Calculated properties

orthorhombic BaPbAl₄O₈ (Imm2, orthorhombic) by r²SCAN shifted to the HSE06 gap => direct absorption edge (α = 1 μm⁻¹) 5.74 eV, calculated absorption onset relative to the band gap 0.07 eV, direct absorption edge (α = 10 μm⁻¹) 5.82 eV, 589 nm absorption coefficient due to k-conserving transitions 0.00 per μm, ideal solar conversion efficiency of a 0.5 micron thick PV cell without phonon-assisted absorption 0.0 %
ZnCoGeO4 (P4122) by r²SCAN+U shifted to the HSE06 gap => direct absorption edge (α = 1 μm⁻¹) 4.15 eV, calculated absorption onset relative to the band gap 1.06 eV, direct absorption edge (α = 10 μm⁻¹) 4.73 eV, 589 nm absorption coefficient due to k-conserving transitions 0.00 per μm, ideal solar conversion efficiency of a 0.5 micron thick PV cell without phonon-assisted absorption 0.5 %
monoclinic TlAlF₄ (thallium tetrafluoroaluminate) (C2/c, monoclinic) by r²SCAN shifted to the HSE06 gap => direct absorption edge (α = 1 μm⁻¹) 5.60 eV, calculated absorption onset relative to the band gap 0.10 eV, direct absorption edge (α = 10 μm⁻¹) 5.63 eV, 589 nm absorption coefficient due to k-conserving transitions 0.00 per μm, ideal solar conversion efficiency of a 0.5 micron thick PV cell without phonon-assisted absorption 0.0 %
Cs3PO3S (P21/m) by r²SCAN shifted to the HSE06 gap => direct absorption edge (α = 1 μm⁻¹) 5.28 eV, calculated absorption onset relative to the band gap 0.25 eV, direct absorption edge (α = 10 μm⁻¹) 5.57 eV, 589 nm absorption coefficient due to k-conserving transitions 0.00 per μm, ideal solar conversion efficiency of a 0.5 micron thick PV cell without phonon-assisted absorption 0.0 %
RbK3Tl4Br8 (R-3m) by r²SCAN+rVV10 shifted to the HSE06 gap => direct absorption edge (α = 1 μm⁻¹) 4.27 eV, calculated absorption onset relative to the band gap 0.24 eV, direct absorption edge (α = 10 μm⁻¹) 4.89 eV, 589 nm absorption coefficient due to k-conserving transitions 0.00 per μm, ideal solar conversion efficiency of a 0.5 micron thick PV cell without phonon-assisted absorption 0.0 %
orthorhombic Na₃La₂(BO₃)₃ (Amm2, orthorhombic) by r²SCAN shifted to the HSE06 gap => direct absorption edge (α = 1 μm⁻¹) 6.00 eV, calculated absorption onset relative to the band gap 0.52 eV, direct absorption edge (α = 10 μm⁻¹) 6.83 eV, 589 nm absorption coefficient due to k-conserving transitions 0.00 per μm, ideal solar conversion efficiency of a 0.5 micron thick PV cell without phonon-assisted absorption 0.0 %
NaSH (P21/m) by r²SCAN shifted to the HSE06 gap => direct absorption edge (α = 1 μm⁻¹) 4.45 eV, calculated absorption onset relative to the band gap 0.04 eV, direct absorption edge (α = 10 μm⁻¹) 5.26 eV, 589 nm absorption coefficient due to k-conserving transitions 0.00 per μm, ideal solar conversion efficiency of a 0.5 micron thick PV cell without phonon-assisted absorption 0.0 %
triclinic C₁₅H₁₃NO₄ (P1̄, triclinic) by r²SCAN+rVV10 shifted to the HSE06 gap => direct absorption edge (α = 1 μm⁻¹) 3.52 eV, calculated absorption onset relative to the band gap 0.02 eV, direct absorption edge (α = 10 μm⁻¹) 3.55 eV, 589 nm absorption coefficient due to k-conserving transitions 0.00 per μm, ideal solar conversion efficiency of a 0.5 micron thick PV cell without phonon-assisted absorption 1.2 %